First-principles data

r²SCAN+rVV10 gives C₉H₁₅F₃O₃ (space group No. 173) an effective mass of holes in the c direction of 3.4 m_0.
r²SCAN+U+rVV10 predicts that PbCrSn₂Cl₈ (space group No. 2) has an electron density-of-states effective mass of 5.9 m_0, an effective density of states in the conduction band at 300 K of 3.6e+20 per cm³, a CB1–CB2 separation within the CBM spin channel of 0.70 eV, a mh of 7.0 m_0, a m*_DOS,h of 7.0 m_0 and a NV (300 K) of 4.6e+20 per cm³.
r2SCAN meta-GGA gives CaRhPdAl₅ (space group No. 44) a main component Vzz of the EFG tensor at Ca of 3.24 ×10²¹ V/m², an EFG asymmetry (Ca) of 0.22, a Ca quadrupolar coupling constant CQ (absolute value) of 3.20 MHz, a highest zero-field quadrupole resonance frequency of the Ca nuclei of 0.681 MHz, a main component Vzz of the EFG tensor at Rh of 3.32 ×10²¹ V/m² and an EFG asymmetry (Rh) of 0.28.
r²SCAN+rVV10 gives MnPt₂Te₆ (space group No. 12) a plasma frequency ωp of 2.31 eV, a Fermi-surface rms average of vF of 4.53 ×10⁵ m/s, a ρ0λ product of 44.4 ×10⁻¹⁶ Ω m², a minimum plasma energy ħω_p of 2.03 eV, a maximum plasma energy ħω_p of 2.47 eV and a product of bulk resistivity and mean free path (ρ0λ) along the optimal axis of 39.0 ×10⁻¹⁶ Ω m².
r2SCAN meta-GGA predicts that Li₆TeO₆ (space group No. 148) has a calculated derivative of the smallest direct gap with respect to ln V of -7.31 eV and a hydrostatic bulk modulus of 50.7 GPa.
r2SCAN meta-GGA predicts that KRuRhAs₂ (space group No. 119) has a ruthenium 4d density of states at the Fermi energy per eV per ruthenium atom of 0.48, a rhodium 4d density of states at the Fermi energy per eV per rhodium atom of 0.29, an arsenic 4s density of states at the Fermi energy per eV per arsenic atom of 0.017 and an arsenic 4p density of states at the Fermi energy per eV per arsenic atom of 0.23.
r2SCAN meta-GGA gives Ba₃In₂TeO₉ (space group No. 71) a mean Bader atomic volume of barium of 22.3 Å3, a mean Bader atomic volume of indium of 11.1 Å3, a mean Bader atomic volume of tellurium of 8.4 Å3 and a mean Bader atomic volume of oxygen of 13.4 Å3.
r²SCAN+rVV10 gives TlMgAuSe₂ (space group No. 13) an E_f of -0.69 eV per atom.
r2SCAN meta-GGA predicts that NaLi5Cl6 (space group C2/m) has a mean Bader atomic volume of sodium of 8.3 Å3, a mean Bader atomic volume of lithium of 3.7 Å3 and a mean Bader atomic volume of chlorine of 30.8 Å3.
r2SCAN meta-GGA gives Y₃ZnGa (space group No. 63) a bulk modulus K of 60 GPa.
r²SCAN shifted to the HSE06 gap predicts that CuNbO₃ (space group No. 148) has a long-wavelength refractive index of 2.74, a high-frequency dielectric constant ε∞ of 7.49, a n(589 nm) of 3.25, a long-wavelength birefringence of 0.227, a birefringence value (Δn) at λ = 589 nm of 0.281 and a lowest photon energy with direct absorption coefficient α_dir ≥ 1 μm⁻¹ of 2.41 eV.
r²SCAN+rVV10 gives Cs₄VS₄ (space group No. 137) a main component Vzz of the EFG tensor at Cs of 5.48 ×10²¹ V/m², an EFG asymmetry (Cs) of 0.23, a Cs quadrupolar coupling constant CQ (absolute value) of 0.455 MHz, a highest zero-field quadrupole resonance frequency of the Cs nuclei of 0.097 MHz, a main component Vzz of the EFG tensor at V of -6.45 ×10²¹ V/m² and an EFG asymmetry (V) of 0.00.
r2SCAN meta-GGA predicts that Ta₂VRu (space group No. 225) has a CIELAB lightness L* of 82, a CIELAB red-green coordinate a* of -2, a b* of 1 and a C*ab of 2.
r2SCAN meta-GGA predicts that Y₂Pt₄Ga₅ (space group No. 69) has a reflectivity for light of wavelength 450 nm of 44 %, a reflectivity for light of wavelength 550 nm of 49 %, a reflectivity for light of wavelength 633 nm of 53 % and a reflectivity for light of wavelength 650 nm of 54 %.
r²SCAN+rVV10 predicts that Cs₃AuTe (space group No. 11) has a main component Vzz of the EFG tensor at Te of 4.58 ×10²¹ V/m² and an EFG asymmetry (Te) of 0.91.
r2SCAN meta-GGA gives Ni₅Zn₂ (space group No. 66) a main component Vzz of the EFG tensor at Zn of 4.20 ×10²¹ V/m², an EFG asymmetry (Zn) of 0.77, a Zn quadrupolar coupling constant CQ (absolute value) of 12.4 MHz and a highest zero-field quadrupole resonance frequency of the Zn nuclei of 3.41 MHz.